Computed values

β-tantalum oxynitride was studied in DFT (r2SCAN), where its electronic permittivity by r2SCAN equals 7.90.
In2AsP (P-4m2) was studied in DFT (r2SCAN), where its electronic permittivity by r2SCAN equals 11.26.
CdSiAsP (I212121) was studied in DFT (r2SCAN), where its electronic permittivity by r2SCAN equals 10.41.
monoclinic hafnium tin oxide HfSnO4 (P2/c) was studied in DFT (r2SCAN), where its electronic permittivity by r2SCAN equals 4.22.